DFT results

Compound & Space group & System & Theory & Remark & Principal ¹⁷O hyperfine value (smallest in size) [MHz] & Principal ¹⁷O hyperfine value (middle in size) [MHz] & Principal ¹⁷O hyperfine value (largest in size) [MHz] & Core-polarization part of the isotropic ¹⁷O hyperfine coupling [MHz] \\
\hline
alpha-quartz SiO$_2$ & - & P-vacancy pair (PSi–VO), charge 0, spin 1/2, about C1 symmetry, nucleus: O with 2 Si at 1.61 to 1.64 Å, 1.64 Å from the atom with the most spin, the higher in isotropic coupling's size of 2 such & HSE06 & - & -35.2 & -36.6 & -73.7 & 9.28 \\
monoclinic ZrO$_2$ & No. 14 & Fe replacing Zr (FeZr), charge 0, spin 2, about C1 symmetry, nucleus: O with 3 Zr at 2.10 to 2.20 Å and 1 Fe at 2.31 Å, 2.31 Å from the atom with the most spin & HSE06 & the ground state is unsure & -6.70 & -6.97 & -15.2 & 1.72 \\
m-HfO$_2$ & - & Cr replacing Hf (CrHf), charge 0, spin 1, about C1 symmetry, nucleus: O with 1 Cr at 1.89 Å and 2 Hf at 2.06 Å, 1.89 Å from the atom with the most spin & HSE06 & - & -0.61 & -4.85 & 9.37 & 0.31 \\
bixbyite In$_2$O$_3$ & - & N replacing O (NO), charge 0, spin 1/2, about C1 symmetry, nucleus: O with 4 In at 2.15 to 2.25 Å, 2.89 Å from the atom with the most spin & HSE06 & - & 0.02 & -0.59 & -19.4 & 5.00 \\
wurtzite ZnO & No. 186 & F-vacancy pair (FO–VZn), charge +1, spin 1, about Cs symmetry, nucleus: O with 4 Zn at 1.95 to 1.98 Å, 3.03 Å from the atom with the most spin, mean of 2 alike & HSE06 & - & 0.98 & 1.05 & -7.35 & 2.30 \\
rutile (TiO$_2$) & - & Mg replacing Ti (MgTi), charge -1, spin 1/2, about Cs symmetry, nucleus: O with 3 Ti at 1.93 to 1.99 Å, 2.72 Å from the atom with the most spin, mean of 2 alike & HSE06 & this charge is never the stable one & -2.07 & -2.33 & -18.6 & 4.46 \\
rutile GeO$_2$ & No. 136 & Al replacing Ge (AlGe), charge 0, spin 1/2, about Cs symmetry, nucleus: O with 2 Ge at 1.85 to 1.87 Å and 1 Al at 1.91 Å, 2.66 Å from the atom with the most spin, mean of 2 alike & HSE06 & - & 0.61 & 0.73 & -19.2 & 5.35 \\
InGaZnO$_4$ & No. 10 & Al-O pair ($\mathrm{Al_{Zn}}$–$\mathrm{O_{i}}$), Ga and Zn ordered in rows, charge 0, spin 1/2, about C1 symmetry, nucleus: O with 1 Al at 1.79 Å, 1 Ga at 1.82 Å and 1 O at 2.05 Å, part of the defect and with the most spin & HSE06 & this charge is never the stable one & 24.0 & 25.1 & -237 & 74.3 \\
alpha-Al$_2$O$_3$ & - & Ge replacing Al (GeAl), charge 0, spin 1/2, about C3 symmetry, nucleus: O with 3 Al at 1.84 to 1.96 Å and 1 Ge at 1.97 Å, 1.97 Å from the atom with the most spin, mean of 3 alike & HSE06 & this charge is never the stable one & -116 & -116 & -177 & 14.9 \\
zircon-type HfSiO$_4$ & - & N replacing O (NO), charge 0, spin 1/2, about Cs symmetry, nucleus: O with 1 Si at 1.62 Å and 2 Hf at 2.11 to 2.26 Å, 2.81 Å from the atom with the most spin, mean of 2 alike & HSE06 & - & 0.34 & 0.47 & -7.60 & 1.92 \\
hexagonal La$_2$O$_3$ & - & vacant La site (VLa), charge 0, spin 1/2, about C1 symmetry, nucleus: O with 1 O at 1.33 Å and 5 La at 2.78 to 2.91 Å, 1.33 Å from the atom with the most spin & HSE06 & a lower, rearranged state exists; the state is in doubt & 32.3 & 36.9 & -169 & 55.1 \\
beta-Ga$_2$O$_3$ & - & N-H pair ($\mathrm{N_{O}}$–$\mathrm{H_{i}}$), charge +1, spin 1/2, on the O site with 3 Ga at a mean 1.87 Å, about C1 symmetry, nucleus: O with 3 Ga at 1.84 to 1.94 Å, 2.95 Å from the atom with the most spin & HSE06 & this charge is never the stable one & -0.38 & -0.39 & -13.3 & 3.40 \\